Calculated properties

non-crystalline SiO$_2$ with 4.1 surface OH groups per square nanometer, MoO2Cl2 adsorbed on a full inhibitor layer of phenylphosphonic acid (bound by PhPO3H2 + OH* → PC6H6O3* + H2O; 3.4 per nm²), cell footprint 1.45 nm² by r²SCAN+rVV10 (remark: one patch of a glass that a learned potential made; the slab has a lower form) → shortest chlorine–hydrogen distance, from the molecule to an inhibitor 2.03 Å, shortest molybdenum–oxygen distance, from the molecule to an inhibitor 2.07 Å, h(Mo) of the precursor above the uppermost heavy atom of the unperturbed layer -1.6 Å, sum of the Bader net atomic charges over the adsorbed molecule -0.15 e
bare Cu(100) slab, MoCl5 adsorbed on a full inhibitor layer of butanethiol (bound by BuSH → C4H9S* + ½ H2; 5.9 per nm²), cell footprint 1.01 nm² by r²SCAN+rVV10 (remark: the adsorbed precursor is ionized, so this holds only at about one per cell) → shortest chlorine–hydrogen distance, from the molecule to an inhibitor 2.70 Å, h(Mo) of the precursor above the uppermost heavy atom of the unperturbed layer 3.0 Å, sum of the Bader net atomic charges over the adsorbed molecule -0.54 e